We ran PBEsol on Er substituting for Si (ErSi) in 4H-silicon carbide (quasicubic silicon position in the 4H lattice, net charge +1, spin magnetic moment 2 μB) (remark: rough, as its electronic state depends on the k-points; sensitive to a small gap between the defect's levels) and found that its on-site force constant of Er along the softest direction is 14.5 eV/Å², its middle eigenvalue of the on-site force-constant matrix of Er is 17.2 eV/Å² and its on-site force constant of Er along the stiffest direction is 19.5 eV/Å².
When MgZnO₂ (Pmc21) with 6.25% of the Mg sites occupied by Sb (1.3×10²¹ cm⁻³) (ordered alloy, neutral dopants (periodic supercell), pristine r2SCAN lattice, site symmetry Cs, spin-orbit coupling excluded) is calculated with r2SCAN (remark: not checked against measurements; another form is close in energy, and other methods may prefer it), the spectral weight of the band crossing EF after unfolding is 65 %, the relative Sb weight in the band's Fermi-surface states is 14 % and the projected weight of the undoped band on the atom to be replaced, at the Fermi surface is 0.6 %.
We ran RPBE//rev-vdW-DF2 on the Langmuir–Hinshelwood step CH* + O* → C* + OH* on Rh(100) (remark: not checked against measurements) and found that its ΔEr (each adsorbed species calculated separately) is -0.28 eV.
When the ligand transfer F* + AlCl2(CH3) → Cl* + AlFCl(CH3), which hands Cl to a top Al atom (originally bonded to 3 O and 3 F) on fluorinated α-Al2O3(0001), with 15.3 F per nm² (1.37 nm² cell) is calculated with transition-state theory on r²SCAN+rVV10 (remark: this method missed its lab check on barriers; a surface atom is also pulled from its site; the products lie above the transition state), the lg(r/s⁻¹) per free surface site at 150 °C, starting from the gas at a pressure of 1 Torr is -13.3, the lg(r/s⁻¹) per free surface site at 250 °C, starting from the gas at a pressure of 1 Torr is -10.7, the lg(r/s⁻¹) per free surface site at 350 °C, starting from the gas at a pressure of 1 Torr is -8.9, the lg(k/s⁻¹) at 150 °C, reactant already adsorbed is -5.4, the lg(k/s⁻¹) at 250 °C, reactant already adsorbed is -2.1 and the lg(k/s⁻¹) at 350 °C, reactant already adsorbed is 0.2.
When an N atom (in C6H14NSi; bonded to 2 C and Si) of reacted SiH3(NiPr2) (split into C6H14NSi (on N and Si), H (on Si) and 2 × H (on N)) on bare β-Si3N4(0001) (coverage 0.67 per nm²) is calculated with PBEsol ΔSCF on r²SCAN+rVV10 geometries (remark: not checked against measurements; the surface is metastable, as it has a lower form; other products may be lower), the N 1s BE shift from the gas-phase SiH₃(NiPr₂) value for N with bonds to 2 C and Si is -0.20 eV.
We ran rev-vdW-DF2 on CH3 adsorbed on Si-terminated tetragonal MoSi2(112) precovered with 4.0 N(CH3)2 per nm² (1.24 nm² cell) (remark: this method missed its lab check on clean surfaces) and found that its adsorption energy, with more negative values meaning stronger binding is -2.40 eV and its coverage-induced change in adsorption energy from the clean surface (positive if weaker) is 0.44 eV.
We ran rev-vdW-DF2 on CH₃* dissociation into CH₂* and H* on Al-terminated Al₃Ti(110) with 12.1 preadsorbed C atoms per nm² (supercell area of 1.4 nm²) (remark: this method missed its lab check on clean surfaces' barriers; the layer has a lower arrangement that the search missed; the surface itself rearranges; counts from the reactant's rearranged layer; the search may have missed a lower arrangement of the layer; may include a further rebuilding of the surface) and found that its change in transition-state energy from the clean surface, with both energies relative to the gas is -0.39 eV.
When SiH3Cl adsorbed on Si-terminated NiSi2(111) precovered with 1.7 PF3 per nm² (1.15 nm² cell) is calculated with rev-vdW-DF2, the Si–H bond distance in the adsorbate is 1.49 Å and the Si–Cl bond distance in the adsorbate is 2.08 Å.